Within rev-vdW-DF2, HfNI3 adsorbed on the Hf/N-terminated HfN(100) surface is found to have a d_min(Hf–N), adsorbate Hf to surface N of 2.17 Å, a d_min(Hf_ads-Hf_surf) of 3.01 Å, a d_min(I–Hf), adsorbate I to surface Hf of 2.98 Å, a d_min(N–Hf), adsorbate N to surface Hf of 1.97 Å, a maximum Hf-I bond length within the adsorbate of 3.12 Å and a length of the Hf–N bond in the adsorbed state of 1.89 Å.